| Formula | Case | Method | Remark | Result |
|---|---|---|---|---|
| α-cristobalite SiO2(101) with 4.9 single silanols per nm² | reaction O-GeCl3* + NH3 → O-GeCl2(NH2)* + HCl (co-reactant's ligand exchange; following O-H* + GeCl4 → O-GeCl3* + HCl; the grafted Ge is bonded to one O of the surface), 1.63 nm² cell | r2SCAN+rVV10 | - | highest occupied level of the slab (before the step, relative to vacuum) -8.19 eV; lowest unoccupied level of the slab (before the step, relative to vacuum) -3.06 eV; change in the cell's outward dipole (at the transition state, from the surface before the step) -0.07 e Å |
| Si(111), with one H on each top Si atom | etch step (*Si)GeHCl2 + H(g) → *Si• + GeH2Cl2(g) (H• breaking the last Ge-Si back bond, from the Ge side), 1.15 nm² cell | r2SCAN+rVV10 | its k-points omit Γ, so the gap may be too wide | highest occupied level of the slab (before the step, relative to vacuum) -5.54 eV; lowest unoccupied level of the slab (before the step, relative to vacuum) -4.11 eV; highest occupied level of the slab (after the step, with any gaseous product gone, relative to vacuum) -5.06 eV; lowest unoccupied level of the slab (after the step, with any gaseous product gone, relative to vacuum) -3.94 eV |
| Si2N2O (amorphous, surface groups per nm²: 1.7 NH2, 3.4 OH, 3.4 NH) | etch step (*N)(*O)2Si(OH) + H2O(g) + H2O(g) → (*O)2Si(OH)2 + *NH + H2O(g) (H2O breaking the Si-N back bond, with a second H2O as the proton's relay), at the Si that starts bonded to O at 1.62, O at 1.63, O at 1.63 and N at 1.71 Å, whose 1.71 Å bond breaks, 1.18 nm² cell | r2SCAN+rVV10 | one patch of a glass that a learned potential made; one site of one small amorphous model; the surface is metastable, as it has a lower form | highest occupied level of the slab (before the step, relative to vacuum) -5.75 eV; lowest unoccupied level of the slab (before the step, relative to vacuum) -1.30 eV; change in the cell's outward dipole (at the transition state, from the surface before the step) 0.17 e Å; Hirshfeld charge of the reacting N atom (at the transition state) -0.33 e |
| hydroxylated α-Al2O3(0001), with 15.3 bridging OH per nm² | reaction O-H* + InEt3 → O-InEt2* + C2H6 (first ligand exchange), 1.37 nm² cell | r2SCAN+rVV10 | - | highest occupied level of the slab (before the step, relative to vacuum) -5.57 eV; lowest unoccupied level of the slab (before the step, relative to vacuum) -0.60 eV; change in the cell's outward dipole (at the transition state, from the surface before the step) -0.32 e Å |
| β-Si3N4(0001) with NH2 at 6.0 × 10¹⁴ cm⁻² and NH at 6.0 × 10¹⁴ cm⁻² | reaction N-Si(NCO)3* + NH3 → N-Si(NCO)2(NH2)* + HNCO (co-reactant's ligand exchange; following N-H* + Si(NCO)4 → N-Si(NCO)3* + HNCO; the grafted Si is bonded to one NH of the surface), 1.50 nm² cell | r2SCAN+rVV10 | - | highest occupied level of the slab (before the step, relative to vacuum) -4.93 eV; lowest unoccupied level of the slab (before the step, relative to vacuum) -1.02 eV |
| Ge(110), with one H on each top Ge atom | etch step (*Ge)(*GeH)2Ge• + XeF2(g) → (*Ge)(*GeH)2GeF + XeF(g) (the dangling bond taking F from XeF2), 1.36 nm² cell | r2SCAN+rVV10 | its k-points omit Γ, so the gap may be too wide | highest occupied level of the slab (before the step, relative to vacuum) -4.88 eV; lowest unoccupied level of the slab (before the step, relative to vacuum) -4.07 eV |
| hydroxylated monoclinic HfO2(001), with 7.6 bridging OH per nm² | reaction O-H* + O-Mg(C5H5)* → (O)2Mg* + CpH (later ligand exchange; following O-H* + MgCp2 → O-Mg(C5H5)* + CpH; the grafted Mg is bonded to two O and one OH of the surface), 1.06 nm² cell | r2SCAN+rVV10 | - | highest occupied level of the slab (before the step, relative to vacuum) -5.82 eV; lowest unoccupied level of the slab (before the step, relative to vacuum) -2.57 eV; change in the cell's outward dipole (at the transition state, from the surface before the step) 0.52 e Å; Hirshfeld charge of the reacting O atom (at the transition state) -0.42 e |